Formula; Space group; Theory; Energy of formation [eV per atom]
potassium indium sulfide KInS; P2_1/m, no. 11; DFT (r2SCAN); -0.89
Ac4N2Te3; C2/m, no. 12; hybrid DFT (HSE06); -1.71